Calculated properties

AgLa3Y2 in No. 123
functional: SevenNet-0 (machine-learned potential)
B0: 37 GPa

WRh7 in No. 225
functional: hybrid DFT (HSE06)
DOS within ~0.2 eV of EF: 0.673 states/eV per atom
polycrystalline shear modulus in the Voigt-Reuss-Hill approximation: 186.6 GPa
aggregate Young's modulus Y (VRH): 465.8 GPa
C11: 501.2 GPa
C12: 212.1 GPa
C44: 221.3 GPa

Cu2SiSe3 in No. 36
functional: DFT (PBEsol)
remark: doubtful
static relative permittivity: 13.6

RbTlCuAuI4 in No. 5, +1% strain applied along the [100] axis
functional: r2SCAN+D3(BJ)
cell volume per atom: 37.9 Å³ per atom

RbCs2P in No. 225
functional: DD-r2SCANH
theoretical band gap: 1.51 eV

Hf3SSe4Te in P3m1, -1% uniaxial strain along [11-20]
functional: vdW-DF3-opt1
theoretical band gap: 0.00 eV

WTi4C5 in P-6m2
functional: MACE-MPA-0 (machine-learned potential)
E_form: -0.28 eV/atom

Sn3S3Se2Te in No. 156
functional: rVV10
B0: 33 GPa

Sr2ThLi2S5 in C2/m
functional: DFT (r2SCAN)
static relative permittivity: 14.0

Mg3ZnO4 in No. 156, (0001)-plane biaxial strain: +0.75%
functional: DFT (PBEsol)
remark: without LO-TO splitting
highest phonon wavenumber at q = 0 (without LO–TO splitting): 633 cm⁻¹

Na3Ag3Sb2 in R-3m
functional: DFT (r2SCAN)
harmonic mean of the directional hole effective masses: 0.287 m0

Li2ScBiTe4 in No. 10
functional: PET-MAD-S 1.6 (machine-learned potential)
lowest optical phonon frequency at Γ (imaginary shown as negative): 30.26 cm⁻¹

La4AlPt3Ge4 in No. 5
functional: DFT (PBEsol)
cell volume per atom: 22.6 Å³ per atom

KAuO in No. 139
functional: DFT (PBEsol)
B0: 33 GPa

CaZrPt2 in No. 123
functional: SevenNet-l3i5 (machine-learned potential)
remark: without LO-TO splitting
highest phonon wavenumber at q = 0 (without LO–TO splitting): 221 cm⁻¹

RuNiZnGa in No. 216
functional: optB88-vdW
DOS within ~0.2 eV of EF: 0.412 states/eV per atom
average vF: 5.116 10⁵ m/s

Ba2V2Se2OF2 in No. 139
functional: DFT (LDA)
remark: not the ground state; doubtful: it relaxed to a cell whose proportions differ from the given one's by over 8%
net magnetic moment μ: 0.00 μ_B/atom

ZnSbTe in No. 31
functional: hybrid DFT (HSE06)
theoretical band gap: 0.00 eV

Al2TeSe in No. 187
functional: optPBE-vdW
E_form: -0.59 eV/atom

Pb2CdSnS4 in No. 25
functional: DFT (PBEsol)
cell volume per atom: 23.7 Å³ per atom

Au2CdGeS3Te in Cm
functional: PET-OMat-S (machine-learned potential)
B0: 25 GPa

Zn4SeS2Te in I-4
functional: DFT (PBEsol)
theoretical band gap: 1.44 eV

MgZnSnO4 in Imma
functional: hybrid DFT (HSE06)
theoretical band gap: 3.93 eV

LaAg5 in No. 216
functional: DFT (PBEsol)
remark: without LO-TO splitting
highest phonon wavenumber at q = 0 (without LO–TO splitting): 242 cm⁻¹